Computed values

DLPNO-CCSD(T)/CBS//B3LYP-D4 plus ωB97M-V/SMD solvation run on aqueous-phase reaction [Ga(OH)3(NH2)]⁻ + HF → [GaF(OH)3]⁻ + NH3, undissociated molecules at 1 mol/L in pure water, no explicit solvent (remark: checked against only a few measurements; the continuum hydrates HF too weakly; continuum solvation is poor at so high a charge) finished: Gibbs energy of reaction at 25 °C = -97.7 kJ/mol
LC-ωPBE-D3(BJ)/SMD//B3LYP-D4 run on aq. reaction producing SiH3F + SiH4 from HF + Si2H6, undissociated molecules at 1 mol/L in pure water, no explicit solvent (remark: checked against only a few measurements; the continuum hydrates HF too weakly) finished: Gibbs energy of reaction at 25 °C = -101.3 kJ/mol
r²SCAN-D4/SMD//B3LYP-D4 run on aq. reaction producing Si(OH)2(PH2)(SiH3) + SiH4 from H2O + Si(OH)(PH2)(SiH3)2, undissociated molecules at 1 mol/L in pure water, no explicit solvent (remark: checked against only a few measurements) finished: Gibbs energy of reaction at 25 °C = -99.3 kJ/mol
DLPNO-CCSD(T)/CBS//B3LYP-D4 plus ωB97M-V/SMD solvation run on aq. reaction producing GaCl2(ONH2)(H2O) + H2O from H2O2 + GaCl2(NH2)(H2O), undissociated molecules at 1 mol/L in pure water, no explicit solvent (remark: checked against only a few measurements) finished: Gibbs energy of reaction at 25 °C = -77.0 kJ/mol
ωB97M-V/SMD//B3LYP-D4 run on aq. reaction producing HCl + SiCl(OH)3 from H2O + SiCl2(OH)2, undissociated molecules at 1 mol/L in pure water, no explicit solvent (remark: checked against only a few measurements) finished: Gibbs energy of reaction at 25 °C = -17.5 kJ/mol, electronic energy of reaction = -4.0 kJ/mol
PBE0-D3(BJ)/SMD//B3LYP-D4 run on the aqueous reaction HF + Si(GeH3)(SiH3)2(SiH2OH) → SiH2F(OH) + SiH(GeH3)(SiH3)2, undissociated molecules at 1 mol/L in pure water, no explicit solvent (remark: checked against only a few measurements; the continuum hydrates HF too weakly) finished: Gibbs energy of reaction at 25 °C = -113.3 kJ/mol
DLPNO-CCSD(T)/CBS//B3LYP-D4 plus ωB97M-V/SMD solvation run on the aqueous reaction SiF(OH)2(CH3) + H2O → CH4 + SiF(OH)3, undissociated molecules at 1 mol/L in pure water, no explicit solvent (remark: checked against only a few measurements) finished: Gibbs energy of reaction at 25 °C = -96.0 kJ/mol
DLPNO-CCSD(T)/CBS//B3LYP-D4 plus ωB97M-V/SMD solvation run on the aqueous reaction HCl + GaCl2(AsH2)(H2O) → AsH3 + GaCl3(H2O), undissociated molecules at 1 mol/L in pure water, no explicit solvent (remark: checked against only a few measurements) finished: Gibbs energy of reaction at 25 °C = -51.9 kJ/mol
r²SCAN-D4/SMD//B3LYP-D4 run on the aqueous reaction CH3C(O)OOH + Ge(GeH3)4 → CH3COOH + Ge(GeH3)3(OGeH3), undissociated molecules at 1 mol/L in pure water, no explicit solvent (remark: checked against only a few measurements) finished: Gibbs energy of reaction at 25 °C = -316.9 kJ/mol
ωB97M-V/C-PCM//B3LYP-D4 run on aq. reaction producing GeH4 + Ge(OH)2(GeH3)2 from H2O + Ge(OH)(GeH3)3, undissociated molecules at 1 mol/L in pure water, no explicit solvent (remark: checked against only a few measurements) finished: Gibbs energy of reaction at 25 °C = -12.5 kJ/mol
PBE0-D3(BJ)/SMD//B3LYP-D4 run on the aqueous reaction HF + Zr(OH)3(OZr(OH)3) → ZrF(OH)3 + Zr(OH)4, undissociated molecules at 1 mol/L in pure water, no explicit solvent (remark: checked against only a few measurements; the continuum hydrates HF too weakly) finished: Gibbs energy of reaction at 25 °C = -47.3 kJ/mol
ωB97M-V/C-PCM//B3LYP-D4 run on aq. reaction producing GeH(OH)3 + SiH4 from H2O + GeH(OH)2(SiH3), undissociated molecules at 1 mol/L in pure water, no explicit solvent (remark: checked against only a few measurements) finished: Gibbs energy of reaction at 25 °C = -42.2 kJ/mol
ωB97M-V/SMD//B3LYP-D4 run on the aqueous reaction HF + Sn(OH)2(CH3)(OSn(OH)3) → Sn(OH)3(CH3) + SnF(OH)3, undissociated molecules at 1 mol/L in pure water, no explicit solvent (remark: checked against only a few measurements; the continuum hydrates HF too weakly) finished: Gibbs energy of reaction at 25 °C = -31.3 kJ/mol, electronic energy of reaction = -9.3 kJ/mol
ωB97M-V/C-PCM//B3LYP-D4 run on aq. reaction producing SiH3(NH2) + SiF(OH)2(CH2SiH3) from HF + Si(OH)2(NHSiH3)(CH2SiH3), undissociated molecules at 1 mol/L in pure water, no explicit solvent (remark: checked against only a few measurements) finished: Gibbs energy of reaction at 25 °C = -78.3 kJ/mol
DLPNO-CCSD(T)/CBS//B3LYP-D4 plus ωB97M-V/SMD solvation run on the aqueous reaction CH3C(O)OOH + GeH2(OH)(GeH3) → CH3COOH + GeH2(OH)(OGeH3), undissociated molecules at 1 mol/L in pure water, no explicit solvent (remark: checked against only a few measurements) finished: Gibbs energy of reaction at 25 °C = -378.7 kJ/mol
PBE0-D3(BJ)/SMD//B3LYP-D4 run on the aqueous reaction H2O2 + Ti(OH)3(NHTi(OH)3) → Ti(OH)3(OOH) + Ti(OH)3(NH2), undissociated molecules at 1 mol/L in pure water, no explicit solvent (remark: checked against only a few measurements) finished: Gibbs energy of reaction at 25 °C = -71.7 kJ/mol
r²SCAN-D4/SMD//B3LYP-D4 run on aqueous-phase reaction between NH2OH and Mo(O)2(OH)(OMo(O)2(OH)) producing Mo(O)2(OH)(ONH2) and Mo(O)2(OH)2, undissociated molecules at 1 mol/L in pure water, no explicit solvent (remark: checked against only a few measurements) finished: Gibbs energy of reaction at 25 °C = -28.9 kJ/mol
ωB97M-V/C-PCM//B3LYP-D4 run on aq. reaction producing H2O + SiH3(OH) from H2O2 + SiH4, undissociated molecules at 1 mol/L in pure water, no explicit solvent (remark: checked against only a few measurements) finished: Gibbs energy of reaction at 25 °C = -410.1 kJ/mol
PBE0-D3(BJ)/SMD//B3LYP-D4 run on aq. reaction producing SiH3(NH2) + SiF(OOH)(NHSiH3)2 from SiF(NHSiH3)3 + H2O2, undissociated molecules at 1 mol/L in pure water, no explicit solvent (remark: checked against only a few measurements) finished: Gibbs energy of reaction at 25 °C = -4.7 kJ/mol
LC-ωPBE-D3(BJ)/SMD//B3LYP-D4 run on aq. reaction producing H2O + InCl2(OSbH2)(H2O) from H2O2 + InCl2(SbH2)(H2O), undissociated molecules at 1 mol/L in pure water, no explicit solvent (remark: checked against only a few measurements) finished: Gibbs energy of reaction at 25 °C = -289.7 kJ/mol
ωB97M-V/SMD//B3LYP-D4 run on aq. reaction producing H2SO4 + Si(OH)(SiH3)3 from S(O)2(OH)(OOH) + SiH(SiH3)3, undissociated molecules at 1 mol/L in pure water, no explicit solvent (remark: checked against only a few measurements) finished: Gibbs energy of reaction at 25 °C = -414.0 kJ/mol, electronic energy of reaction = -419.5 kJ/mol
LC-ωPBE-D3(BJ)/SMD//B3LYP-D4 run on aqueous reaction H2O2 + H16GeSi9 (SMILES [SiH2]1[SiH]2[SiH2][SiH]3[SiH2][SiH]1[SiH2][SiH]([SiH2]2)[GeH2]3) → H2O + H16GeOSi9 (SMILES [O]1[GeH2][SiH]2[SiH2][SiH]3[SiH2][SiH]1[SiH2][SiH]([SiH2]3)[SiH2]2), undissociated molecules at 1 mol/L in pure water, no explicit solvent (remark: checked against only a few measurements) finished: Gibbs energy of reaction at 25 °C = -384.3 kJ/mol
ωB97M-V/SMD//B3LYP-D4 run on the aqueous reaction SiH(OH)(NH2)(SiH3) + H2O2 → Si(OH)2(NH2)(SiH3) + H2O, undissociated molecules at 1 mol/L in pure water, no explicit solvent (remark: checked against only a few measurements) finished: Gibbs energy of reaction at 25 °C = -443.8 kJ/mol, electronic energy of reaction = -461.9 kJ/mol
ωB97M-V/C-PCM//B3LYP-D4 run on aqueous-phase reaction between HF and Ti(OH)3(OTiF(OH)2) producing TiF2(OH)2 and Ti(OH)4, undissociated molecules at 1 mol/L in pure water, no explicit solvent (remark: checked against only a few measurements) finished: Gibbs energy of reaction at 25 °C = -32.1 kJ/mol